Computed values

With r²SCAN, we obtain for a (100) slab of triclinic Cu2ZnGeTe2S2 in P1 a surface energy per unit area of 0.4 J/m². With r2SCAN+rVV10, we obtain for monoclinic Sc3Bi2Te in C2/m an elongation of the equilibrium morphology of 1, a flatness of the Wulff construction of 1, an area-weighted mean surface energy from the Wulff construction of 0.59 J/m², an energy of formation for a particle 5 nanometres in size of -0.876 eV/atom and a sphericity of the Wulff shape of 0.81.